DFT results

r2SCAN on HSE06 geometries run on 4H-SiC in P63mc, Cd on Si's site, 4H polytype, charge 0, spin 1, on the hexagonal site of Si, about Cs symmetry, nucleus: C with 4 Si at 1.88 to 1.89 Å, 2.89 Å from the atom with the most spin, mean of 2 alike finished: site spin magnetisation (Voronoi-cell integration) = 0.074 electrons